Simulation summary

crystal & theory & remark & 0 K thermochemical limit for the reaction [eV] \\
\hline
the gas-phase ion-pair formation e⁻ + GeCl3(OAc) → GeCl3⁻ + OAc⁺ (rearranged) + e⁻ & B2GP-PLYP-D3(BJ)//ωB97X-D3(BJ) & not checked against measurements & 7.61 \\
ionizing electron–SnCl$_{2}$(CO) collision producing SnCl$_{2}$ + CO⁺ + 2e in the gas phase & PBE0-D3(BJ)//ωB97X-D3(BJ) & not checked against measurements & 14.19 \\
gas-phase dissociative ionization e⁻ + GeCl3(OMe) → GeCl3 + OCH3⁺ (rearranged) + 2 e⁻ & ωB97M-V//ωB97X-D3(BJ) & not checked against measurements & 10.75 \\
gas-phase dissociative ionization e⁻ + SiMe3(OPh) → SiMe2(OPh) + CH3⁺ + 2 e⁻ & B2GP-PLYP-D3(BJ)//ωB97X-D3(BJ) & not checked against measurements & 13.68 \\
gas-phase dissociative electron attachment e⁻ + Si(NMe2) → Si⁻ + NMe2 & r2SCAN-D4//ωB97X-D3(BJ) & not checked against measurements & 2.27 \\
reaction CrO$_{3}$(g) + e⁻ → CrO$_{2}$⁺(g) + O(g) + 2e⁻ & r2SCAN-D4//ωB97X-D3(BJ) & not checked against measurements & 14.51 \\
reaction ZnH(OH)(g) + e⁻ → Zn(OH)⁺(g) + H(g) + 2e⁻ & CCSD(T)//ωB97X-D3(BJ) & not checked against measurements & 12.09 \\
F-atom loss on electron ionization of gaseous SiFI3 (products: SiI3⁺ + F + 2 e⁻) & r2SCAN-D4//ωB97X-D3(BJ) & not checked against measurements & 13.28 \\
appearance of H⁺ from gaseous SiH$_{3}$ under electron impact (co-products: SiH$_{2}$ + 2 e⁻) & CCSD(T)//ωB97X-D3(BJ) & not checked against measurements & 16.53 \\
gas-phase ion-pair formation e⁻ + MoO2(OEt) → MoO2⁻ + OEt⁺ (rearranged) + e⁻ & CCSD(T)//ωB97X-D3(BJ) & not checked against measurements; some of this molecule's thresholds have a large triples correction & 8.84 \\
H-loss channel forming GeBr$_{2}$⁻ in DEA to gaseous GeHBr$_{2}$ & B2GP-PLYP-D3(BJ)//ωB97X-D3(BJ) & not checked against measurements & -0.30 \\
gas-phase ion-pair formation e⁻ + GeCp(OH) → Ge(OH)⁺ + Cp⁻ + e⁻ & B2GP-PLYP-D3(BJ)//ωB97X-D3(BJ) & not checked against measurements & 7.90 \\
the gas-phase dissociative ionization e⁻ + GeCl(NH2)2 → GeCl(NH2) + NH2⁺ + 2 e⁻ & r2SCAN-D4//ωB97X-D3(BJ) & not checked against measurements & 12.54 \\
the gas-phase dissociative electron attachment e⁻ + P(NMe2)3 → P(NMe2)2⁻ + NMe2 & PBE0-D3(BJ)//ωB97X-D3(BJ) & not checked against measurements & 2.27 \\
gas-phase ion-pair dissociation e⁻ + MoO(NH$_{2}$)$_{2}$ → Mo(NH$_{2}$)$_{2}$⁺ + O⁻ + e⁻ & CCSD(T)//ωB97X-D3(BJ) & not checked against measurements; some of this molecule's thresholds have a large triples correction; a ground state's spin is unsure & 12.24 \\
gas-phase dissociative electron attachment e⁻ + Sn(O)Me → SnMe + O⁻ & PBE0-D3(BJ)//ωB97X-D3(BJ) & not checked against measurements & 2.28 \\